First-principles data

| crystal | symmetry | case | functional | theoretical smallest direct gap [eV] |
|---|---|---|---|---|
| PbHfSiO5 | C2/c | on the lattice of CaHfSiO5 | DFT-PBEsol | 3.442 |
| As2BaO6 | C2/c | - | HLE17 | 3.523 |
| Al4CdP4Se | R3m | - | PBE0-1/3 | 4.388 |
| C2Sr | C2/m | - | DD-PBE0 | 4.980 |